tetragonal B1 Rh2 Zn2 [P4/mbm, tetragonal]
functional: DFT (r2SCAN)
interband ε2 (3 eV): 12
interband ε2 (5 eV): 9.2

rhombohedral Co3 Ni1 Si4 [R3, rhombohedral]
functional: DFT (r2SCAN)
interband ε2 (0.5 eV): 2.0
interband ε2 (0.75 eV): 12
interband ε2 (1 eV): 22
interband ε2 (1.25 eV): 16
interband ε2 (1.5 eV): 12
interband ε2 (2 eV): 15